DFT results

DFT-PBE predicts that Ge1 La1 Li1 [P6̄2m] has a ρ of 5.06 g cm⁻³, a decomposition energy ΔE_d (compound minus competing phases) of -59 meV atom⁻¹, a cohesive energy E_c of 3.88 eV per atom and a N(E_F) of 0.04 per eV per atom.
DFT (r2SCAN) gives B1 Pr1 Pt3 [P4mm] (remark: 4f moments left out) a net magnetization of 0.00 μB per atom.